{"formula": "Bi3TeO7", "sg": "C2221", "xc": "DFT (r2SCAN)", "Drude plasma energy ħΩ_p [eV]": 1.39, "Fermi-surface rms average of vF [×10⁵ m/s]": 2.93, "ρ0λ product [×10⁻¹⁶ Ω m²]": 76.7, "ωp,min [eV]": 0.64, "plasma frequency along the direction where it is highest [eV]": 2.22, "product of bulk resistivity and mean free path (ρ0λ) along the optimal axis [×10⁻¹⁶ Ω m²]": 30.2}
{"formula": "EuBaSiS4", "sg": "P21/m", "xc": "hybrid DFT (HSE06)", "calculated smallest direct band-gap energy Eg,dir [eV]": 2.28}
{"formula": "Sc2ZrSb3 (scandium zirconium antimonide)", "sg": "I4/mmm", "xc": "r²SCAN+rVV10", "reflectance (λ = 450 nm) [%]": 45, "reflectance (λ = 550 nm) [%]": 44, "reflectance (λ = 633 nm) [%]": 42, "reflectance (λ = 650 nm) [%]": 42}
{"formula": "Zr2Co12Si7", "sg": "P-6", "xc": "DFT (r2SCAN)", "average Zr Bader charge [e]": 1.75, "average Co Bader charge [e]": -0.44, "average Si Bader charge [e]": 0.25}